Simulation summary

Mg2HfPt3 (P-3m1), neutral Pt-on-Hf antisite, 36-atom cell by r2SCAN-L => density of states within about 0.4 eV of the Fermi level 0.440 states/eV per atom
Ag5Al7 (Pm), C(i)^{0}, 24 atoms per supercell by PBEsol+D3(BJ) => density of states within about 0.4 eV of the Fermi level 0.301 states/eV per atom